According to r2SCAN on r2SCAN+rVV10 geometries, a C atom (in C8H21N2Si; bonded to 3 H and C, and to W of the surface) of reacted SiH2(NEt2)2 (split into C8H21N2Si (on W) and H (on W)) on adsorbate-free W(110) (at a coverage of 0.67/nm²) (remark: other products may be lower) has a Bader charge of C (ground state) of -0.09 e, a Bader charge of C (with the core hole, counting its charge) of -1.12 e and an adsorbate's gain of Bader electrons with the core hole (which overstates the charge transfer) of 0.61.
At the r2SCAN on r2SCAN+rVV10 geometries level, a C atom (in C2H6Ga; bonded to 3 H and Ga; one of 2 alike) of reacted GaMe3 (split into C2H6Ga (on O) and CH3 (on Al)) on bare a-Al2O3 surface (at a coverage of 0.90/nm²) (remark: one small patch, and a learned potential made the glass; other products may be lower) shows a Bader charge of C (ground state) of -0.45 e, a Bader charge of C (with the core hole, counting its charge) of -1.25 e and an adsorbate's gain of Bader electrons with the core hole (which overstates the charge transfer) of 0.14.
At the r2SCAN meta-GGA level, the B_Si–Ge_Si pair in 4H-SiC (space group P63mc) (4H polytype, -1 charge state, Si site with 4 C neighbors at 1.89–1.90 Å) shows a Bader charge of C (one atom 1.1 Å from the defect's centre) of -2.30 e, a Bader charge of C (mean over 2 atoms 2.3 Å from the defect's centre) of -2.62 e, a Bader charge of C (mean over 2 atoms 2.5 Å from the defect's centre) of -2.48 e, a Bader charge of Si (mean over 4 atoms 2.6 Å from the defect's centre) of 2.76 e, a Bader charge of C (one atom 3.1 Å from the defect's centre) of -2.63 e and a Bader charge of C (one atom 3.3 Å from the defect's centre) of -2.48 e.
At the r2SCAN on r2SCAN+rVV10 geometries level, a C atom (in C6H13O3V; bonded to 3 H and C; C-C 1.52 Å; one of 2 alike) of the adsorbed product of the step O-VO(OiPr)2* + H → O-VO(OiPr)(OCMe2)* + H2 (earlier: VO(OiPr)3 binds at O-H and loses OiPr as iPrOH) on α-cristobalite SiO2(101) with 4.9 single silanols per nm² (coverage 0.61 per nm²) (remark: the product may have lower forms) shows a Bader charge of C (ground state) of -0.04 e, a Bader charge of C (with the core hole, counting its charge) of -1.09 e, an adsorbate's gain of Bader electrons with the core hole (which overstates the charge transfer) of 0.07 and a range of the initial-state C 1s shifts over the like atoms (highest less lowest) of 0.07 eV.
At the r2SCAN on r2SCAN+rVV10 geometries level, a C atom (bonded to 3 H and C; one of 6 alike) of intact adsorbed Ti(OiPr)4 on pristine (001) facet of C54-type TiSi2 (at a coverage of 0.64/nm²) (remark: the thin slab distorts; the surface is metastable, as it has a lower form) shows a Bader charge of C (ground state) of 0.05 e and a range of the initial-state C 1s shifts over the like atoms (highest less lowest) of 0.10 eV.
According to r2SCAN on r2SCAN+rVV10 geometries, a C atom (in CH3Ga; bonded to 3 H and Ga) of reacted GaMe3 (split into CH3Ga (on Ga and N) and 2 × CH3 (on Ga)) on clean GaN(10-10) (at a coverage of 1.01/nm²) (remark: other products may be lower) has a Bader charge of C (ground state) of -0.41 e, a Bader charge of C (with the core hole, counting its charge) of -1.22 e and an adsorbate's gain of Bader electrons with the core hole (which overstates the charge transfer) of 0.35.
At the r2SCAN on r2SCAN+rVV10 geometries level, a C atom (in C4H12N2Sn; bonded to 3 H and N; one of 4 alike) of the adsorbed product of the step O-H* + O-Sn(NMe2)3* → (O)2Sn(NMe2)2* + HNMe2 (earlier: Sn(NMe2)4 binds at O-H and loses NMe2 as HNMe2) on hydroxylated β-Ga2O3(010), with 5.8 terminal OH and 5.8 bridging OH per nm² (coverage 0.73 per nm²) (remark: the product may have lower forms) shows a Bader charge of C (ground state) of 0.38 e, a Bader charge of C (with the core hole, counting its charge) of -0.75 e, an adsorbate's gain of Bader electrons with the core hole (which overstates the charge transfer) of 0.12 and a range of the initial-state C 1s shifts over the like atoms (highest less lowest) of 0.53 eV.
According to r2SCAN on r2SCAN+rVV10 geometries, a C atom (in C2H5Al; bonded to 3 H and Al) of reacted AlMe2Cl (split into C2H5Al (on Ta), H (on Ta) and Cl (on Ta)) on bare Ta(110) (coverage 0.81 per nm²) (remark: other products may be lower; a charge-transfer final state, so the main line may lie higher) has a Bader charge of C (with the core hole, counting its charge) of -1.38 e and an adsorbate's gain of Bader electrons with the core hole (which overstates the charge transfer) of 0.76.
At the r2SCAN on r2SCAN+rVV10 geometries level, a C atom (bonded to 2 H, O and C; one of 4 alike) of intact adsorbed Si(OEt)4 on bare (-111) surface of monoclinic HfO2 (at a coverage of 0.76/nm²) shows a Bader charge of C (ground state) of 0.47 e, a Bader charge of C (with the core hole, counting its charge) of -0.59 e, an adsorbate's gain of Bader electrons with the core hole (which overstates the charge transfer) of 0.15 and a range of the initial-state C 1s shifts over the like atoms (highest less lowest) of 0.16 eV.
At the r2SCAN on r2SCAN+rVV10 geometries level, a C atom (bonded to 2 H and 2 C; C-C 1.50 to 1.52 Å) of intact adsorbed Ru(EtCp)2 on adsorbate-free β-Si3N4(0001) (at a coverage of 0.67/nm²) (remark: the surface is metastable, as it has a lower form; partly dissociated, with a bond stretched by over 18%) shows a Bader charge of C (ground state) of 0.07 e, a Bader charge of C (with the core hole, counting its charge) of -1.11 e and an adsorbate's gain of Bader electrons with the core hole (which overstates the charge transfer) of 0.27.
At the r2SCAN on r2SCAN+rVV10 geometries level, a C atom (bonded to 3 H and N; one of 4 alike) of intact adsorbed Hf(NEtMe)4 on TaN(100) (cubic, clean, distorted) (at a coverage of 0.65/nm²) (remark: the thin slab distorts; the surface is metastable, as it has a lower form; the hole is probably overscreened in this small cell) shows a Bader charge of C (with the core hole, counting its charge) of -0.82 e and an adsorbate's gain of Bader electrons with the core hole (which overstates the charge transfer) of 0.59.
At the r2SCAN on r2SCAN+rVV10 geometries level, a C atom (bonded to 3 H and Al) of intact adsorbed AlMe3 on AlN (0001) face with adsorbed fluorine (F/top-layer Al atomic ratio = 0.75) (at a coverage of 1.00/nm²) (remark: the slab has an unscreened polarization field; a bond of the surface opens) shows a Bader charge of C (ground state) of -0.76 e, a Bader charge of C (with the core hole, counting its charge) of -1.39 e and an adsorbate's gain of Bader electrons with the core hole (which overstates the charge transfer) of 0.12.
According to r2SCAN on r2SCAN+rVV10 geometries, a C atom (in CH3; bonded to 3 H, and to Al of the surface) of the adsorbed product of the step Pt(MeCp)Me3 → Pt(MeCp)Me2* + Me* on adsorbate-free Al(111) (at a coverage of 0.91/nm²) (remark: the product may have lower forms) has a Bader charge of C (ground state) of -0.70 e, a Bader charge of C (with the core hole, counting its charge) of -1.34 e and an adsorbate's gain of Bader electrons with the core hole (which overstates the charge transfer) of 0.44.
According to r2SCAN on r2SCAN+rVV10 geometries, a C atom (in C12H10Co2O6; bonded to 3 C and Co) of reacted dicobalt hexacarbonyl tert-butylacetylene (rearranged) on Mo(110) slab with a p(2×1) array of O adatoms in threefold-coordinated hollows (½ monolayer) (at a coverage of 0.55/nm²) (remark: other products may be lower) has a Bader charge of C (ground state) of -0.08 e, a Bader charge of C (with the core hole, counting its charge) of -1.21 e and an adsorbate's gain of Bader electrons with the core hole (which overstates the charge transfer) of 0.74.
At the r2SCAN on r2SCAN+rVV10 geometries level, a C atom (bonded to H and 2 O) of intact adsorbed HCOOH on fluorinated anatase TiO2(101) bearing F at 5.2 terminal and 5.2 bridging sites per nm² (at a coverage of 0.86/nm²) shows a Bader charge of C (ground state) of 1.69 e.
According to r2SCAN on r2SCAN+rVV10 geometries, a C atom (in C3H7O; bonded to H, O and 2 C) of the adsorbed product of the step Ti(OiPr)4 → Ti(OiPr)3* + OiPr* on clean TiN(100) (at a coverage of 0.86/nm²) (remark: not fully relaxed in its magnetic state; the product may have lower forms) has a Bader charge of C (ground state) of 0.67 e.
At the r2SCAN on r2SCAN+rVV10 geometries level, a C atom (in C3H7O; bonded to 3 H and C; one of 2 alike) of the adsorbed product of the step Ti(OiPr)4 → Ti(OiPr)3* + OiPr* on bare wurtzite ZnO(10-10) (coverage 0.75 per nm²) (remark: the product may have lower forms) shows a Bader charge of C (ground state) of -0.01 e, a Bader charge of C (with the core hole, counting its charge) of -1.12 e, an adsorbate's gain of Bader electrons with the core hole (which overstates the charge transfer) of 0.15 and a range of the initial-state C 1s shifts over the like atoms (highest less lowest) of 0.09 eV.
According to r2SCAN on r2SCAN+rVV10 geometries, a C atom (bonded to N and 3 C; one of 2 alike) of intact adsorbed SiH2(NHtBu)2 on Ru(0001), with a full layer of H in fcc hollows (coverage 0.63 per nm²) (remark: at best metastable, as a reacted form is lower; a charge-transfer final state, so the main line may lie higher) has a Bader charge of C (with the core hole, counting its charge) of -0.68 e and an adsorbate's gain of Bader electrons with the core hole (which overstates the charge transfer) of 0.44.
At the r2SCAN on r2SCAN+rVV10 geometries level, a C atom (bonded to 2 H, C and Zn; one of 2 alike) of intact adsorbed ZnEt2 on Si0.5Ge0.5(100)-p(2×2) (clean, asymmetric-dimer model) (at a coverage of 0.82/nm²) (remark: one random arrangement of the alloy; at best metastable, as a reacted form is lower) shows a Bader charge of C (ground state) of -0.32 e, a Bader charge of C (with the core hole, counting its charge) of -1.16 e and an adsorbate's gain of Bader electrons with the core hole (which overstates the charge transfer) of 0.16.
At the r2SCAN on r2SCAN+rVV10 geometries level, a C atom (bonded to 3 H and C) of intact adsorbed acetic acid on pristine (0001) facet of hexagonal-phase La2O3 (at a coverage of 0.83/nm²) (remark: at best metastable, as a reacted form is lower; a little less sure, as it converged slowly) shows a Bader charge of C (with the core hole, counting its charge) of -1.08 e and an adsorbate's gain of Bader electrons with the core hole (which overstates the charge transfer) of 0.20.
At the r2SCAN on r2SCAN+rVV10 geometries level, a C atom (in C5MoO5; bonded to O and Mo, and to 3 Ni of the surface; one of 3 alike) of reacted Mo(CO)6 (split into C5MoO5 (on Ni) and CO (on Ni)) on bare Ni(111) (coverage 1.20 per nm²) (remark: other products may be lower) shows a Bader charge of C (ground state) of 0.50 e, a Bader charge of C (with the core hole, counting its charge) of -0.16 e and an adsorbate's gain of Bader electrons with the core hole (which overstates the charge transfer) of 1.11.
According to r2SCAN on r2SCAN+rVV10 geometries, a C atom (bonded to 3 H and C) of intact adsorbed Pt(MeCp)Me3 on clean GaAs(110) (at a coverage of 0.74/nm²) (remark: partly dissociated, with a bond stretched by over 18%) has a Bader charge of C (ground state) of -0.02 e, a Bader charge of C (with the core hole, counting its charge) of -1.15 e and an adsorbate's gain of Bader electrons with the core hole (which overstates the charge transfer) of 0.17.